Within SCAN, PtPdSi2 in P21/m (-3% biaxial strain in the (100) plane, other dimensions held) is found to have a density of states within about 0.2 eV of the Fermi level of 0.230 states/eV per atom.

NaHO in P4/nmm was studied in r2SCAN+D4, where its formation energy equals -1.46 eV/atom. In the lab, NaHO (rhombic, Cmcm) shows a formation enthalpy of -425 kJ/mol (298 K).

Cs3H2F in Cmmm was studied in SOGGA11, where its volume equals 43.7 Å³/atom.

Within HSE06 hybrid DFT, Li2SrO2 in P-3m1 is found to have a theoretical band gap of 5.81 eV.

Within DFT (PBEsol), Ag2GeS3 in Cc ((001) in-plane biaxial strain of +1.5%) is found to have a longest distance from Ag to its first shell of neighbours of 2.551 Å and a strain normal to the (001) plane of -1.491 %.

Within TM, Hf3TaSe7Te in P3m1 (remark: doubtful: it includes the strain energy of another functional's geometry) is found to have a formation energy of -1.17 eV/atom.

Within r2SCAN meta-GGA, RuCu4Au4 in I4/mmm (at the lattice parameters of RuCu4Ni4) is found to have a mean distance to the nearest neighbour of 2.431 Å and a mean distance from the Au site to its 12 nearest neighbours of 2.549 Å.

Within HSE06 hybrid DFT, VTi2Si3C6 in P3m1 (+1% uniaxial strain along [11-20]) is found to have a density of states within about 0.4 eV of the Fermi level of 0.179 states/eV per atom.